Simulation summary

| formula | case | functional | remark | result |
|---|---|---|---|---|
| reactant complex of the gas-phase protolysis Co(tmeda)Cl2 + HCOOH → Co(tmeda)(HCOO)Cl + HCl | quartet; tmeda: tetramethylethylenediamine | PBE0-D3(BJ)//ωB97X-D3(BJ) | not checked against measurements | H(298 K) − ΣH(free reactants, 298 K) -53.7 kJ mol⁻¹ |
| methylated amorphous SiO2 (a model of SiOCH), with 2.8 Si-CH3 and 1.4 OH per nm² | reaction Ru(tmm)(CO)3 → Ru(tmm)(CO)2* + CO (Ru(tmm)(CO)3 = tricarbonyl(trimethylenemethane)ruthenium) at a full inhibitor layer of (dimethylamino)dimethyl(octyl)silane (bound by SiMe2(nOct)(NMe2) + H* → SiC10H23* + C2H7N; 0.7 per nm²), 1.45 nm² cell, gas at 10 Pa | transition-state theory on ωB97M-V//r2SCAN+rVV10 | not checked against measurements; one patch of a glass that a learned potential made; the slab may have a lower form; with estimated vibrations | log10(r_net / s⁻¹) per site at 150 °C, competing reactions neglected -14.9; log10(r_net / s⁻¹) per site at 250 °C, competing reactions neglected -12.2; log10(r_net / s⁻¹) per site at 350 °C, competing reactions neglected -10.3 |
| I atom transfer from adsorbed SiICH3 to the Si-terminated (112) surface of tetragonal WSi2, leaving SiCH3* | - | r2SCAN+rVV10//rev-vdW-DF2 | the same calculation in rev-vdW-DF2 missed its lab check; the saddle is mainly another motion than the bond's breaking | activation barrier relative to the adsorbed reactant 0.18 eV |
| polar orthorhombic (Pca21) HfO2 with Zr on 25% of the cation sites | stress-free, one quasi-random Hf24Zr8O64 cell, single domain, axis 1 the long one and 3 along the polarization as counted from fluorite | GGA-PBEsol | not checked against measurements | C11 389 GPa; C22 394 GPa; C33 383 GPa; C23 130 GPa; C13 118 GPa; C12 153 GPa |